First-principles data

orthorhombic Cr3C2(101) on tetragonal GeO2(110) by r2SCAN+rVV10 (remark: this method failed a lab check: work of separation) -> work of separation 2.18 J m-2
cubic AlAs(110) on hexagonal MoS2(0001) by r2SCAN+rVV10 -> work of separation 0.25 J m-2, shortest nearest-neighbour distance across the interface 3.44 Å, interface dipole potential -0.11 eV
hexagonal Ti3Al(0001) on tetragonal TlInSe2(110) by r2SCAN+rVV10 (remark: this method failed a lab check: work of separation) -> work of separation 1.66 J m-2
Ni(111)/CrB-type VB(101) stack by r2SCAN+rVV10 (remark: this method failed its lab check) -> work of separation 4.31 J m-2, work of adhesion (capped at twice the metal surface energy) 4.31 J m-2, equilibrium contact angle 42 deg